Simulation summary

With r²SCAN, we obtain for the neutral Ca(i) defect in Ca2Pd4PAs3 (P-4m2) (40-atom cell) a maximum displacement of a host atom from its unrelaxed position of 2.414 Å.

With r²SCAN, we obtain for the neutral V(Si) defect (site 6 of 12) in GeSi12C3 (P1) (32-atom cell) a maximum displacement of a host atom from its unrelaxed position of 1.312 Å.

With r²SCAN, we obtain for the neutral H(i) defect in Mg2Hf2Ti (I4/mmm) (25-atom cell) a maximum displacement of a host atom from its unrelaxed position of 0.061 Å.

Calculations on the neutral W(i) defect in Ba2La2ZnW2O12 (R-3) (38-atom cell) with r²SCAN yield a maximum displacement of a host atom from its unrelaxed position of 0.295 Å.

Calculations on the neutral H(i) defect in In3GaAs4 (R3m) (48-atom cell) with r²SCAN yield a maximum displacement of a host atom from its unrelaxed position of 0.515 Å.

Calculations on a neutral As interstitial in InGa2Al3As6 (Pmm2) (24-atom cell) with r²SCAN yield a maximum displacement of a host atom from its unrelaxed position of 1.102 Å.

Calculations on a neutral C interstitial in Ta3As (P1) (32-atom cell) with r²SCAN yield a maximum displacement of a host atom from its unrelaxed position of 0.327 Å.

Calculations on the neutral Bi(i) defect in CaSn2Bi2 (Cmcm) (30-atom cell) with r²SCAN yield a maximum displacement of a host atom from its unrelaxed position of 3.480 Å.

Calculations on the neutral O(i) defect in Ti2Pt9Ge (P4/mmm) (24-atom cell) with r²SCAN yield a maximum displacement of a host atom from its unrelaxed position of 0.500 Å.

Calculations on the neutral H(i) defect in Bi3SbS2Te4 (P1) (30-atom cell) with r2SCAN+D3(BJ) yield a maximum displacement of a host atom from its unrelaxed position of 0.378 Å.

With r²SCAN, we obtain for the neutral V(Ru) defect in La2Ru2Al (Immm) (35-atom cell) a maximum displacement of a host atom from its unrelaxed position of 0.258 Å.

Calculations on the neutral V(Zn) defect (next to 1 S) in HgZn4STe4 (Cm) (30-atom cell) with r²SCAN yield a maximum displacement of a host atom from its unrelaxed position of 0.220 Å.

With r²SCAN, we obtain for the neutral C(i) defect in Nb3TiC2Ge2 (P3m1) (32-atom cell) a maximum displacement of a host atom from its unrelaxed position of 0.115 Å.

With r²SCAN, we obtain for the neutral H(i) defect in CrAl (P4/nmm) (32-atom cell) a maximum displacement of a host atom from its unrelaxed position of 0.077 Å.

Calculations on the neutral N(i) defect in PuPd2Si2 (Fmmm) (30-atom cell) with GGA-PBEsol yield a maximum displacement of a host atom from its unrelaxed position of 0.469 Å.

Calculations on the neutral C(i) defect in VTaC2 (P3) (36-atom cell) with r²SCAN yield a maximum displacement of a host atom from its unrelaxed position of 0.171 Å.

With r²SCAN, we obtain for a neutral N interstitial in IrCu2Al3 (P4/mmm) (24-atom cell) a maximum displacement of a host atom from its unrelaxed position of 0.397 Å.

Calculations on a neutral N interstitial in Y3TiGa12 (P4/mmm) (32-atom cell) with r²SCAN yield a maximum displacement of a host atom from its unrelaxed position of 0.142 Å.

With HSE, we obtain for the neutral F(i) defect in CsLaPbF6 (P3) (27-atom cell) a maximum displacement of a host atom from its unrelaxed position of 1.020 Å.

With GGA-PBEsol, we obtain for the neutral O(i) defect in Pd2CuAl3 (P-3m1) (36-atom cell) a maximum displacement of a host atom from its unrelaxed position of 0.479 Å.

Calculations on the neutral Te(i) defect in MnTe2 (Cmcm) (24-atom cell) with rVV10 yield a maximum displacement of a host atom from its unrelaxed position of 1.960 Å.

Calculations on the neutral B(i) defect in WB2 (R-3m) (36-atom cell) with r²SCAN yield a maximum displacement of a host atom from its unrelaxed position of 0.081 Å.

Calculations on a neutral O interstitial in Hf3TiS4Se4 (P-3m1) (36-atom cell) with r2SCAN+D3(BJ) yield a maximum displacement of a host atom from its unrelaxed position of 2.398 Å.

With HSE, we obtain for the neutral Se(i) defect in Zn5S2SeTe2 (Cm) (30-atom cell) a maximum displacement of a host atom from its unrelaxed position of 1.135 Å.